DFT results

[harmonic transition-state theory on optB88-vdW//rev-vdW-DF2] reaction Ru(Me-amd)(CO)2* → Ru(CO)2* + Me-amd* on Ru(10-15), Me-amd: N,N'-dimethylacetamidinate (remark: the same calculation in rev-vdW-DF2 missed its lab check on barriers): base-10 logarithm of the forward reaction rate constant in s⁻¹ at 200 °C = 11.5, base-10 logarithm of the forward reaction rate constant in s⁻¹ at 300 °C = 11.8, base-10 logarithm of the forward reaction rate constant in s⁻¹ at 400 °C = 12.0, lg(k_rev/s⁻¹) at 300 °C, site-normalised, unit coverages = 9.1
[harmonic transition-state theory on rev-vdW-DF2] CH₃CHOH* dissociation to CH₂CHOH* + H* at the (110) surface of molybdenum (remark: this method missed its lab check on barriers): base-10 logarithm of the forward reaction rate constant in s⁻¹ at 200 °C = 10.2, base-10 logarithm of the forward reaction rate constant in s⁻¹ at 300 °C = 10.7, base-10 logarithm of the forward reaction rate constant in s⁻¹ at 400 °C = 11.0, lg(k_rev/s⁻¹) at 300 °C, site-normalised, unit coverages = 5.0